At the PBEsol on HSE06 geometries level, a complex of Al on the Si site and a C antisite on the Si site (Al_Si–C_Si) in 4H-CSi (#186) (4H polytype, charge 0, spin 1/2, on the quasi-cubic site of Si and the quasi-cubic site of Si, about C1 symmetry, nucleus: Si with 4 C at 1.87 to 1.94 Å, 1.94 Å from the atom with the most spin) (remark: the isotropic part lacks core polarization) shows a ²⁹Si isotropic hyperfine coupling constant of 13.8 MHz and a ²⁹Si dipolar hyperfine coupling T (A∥ = a_iso + 2T) of -1.52 MHz.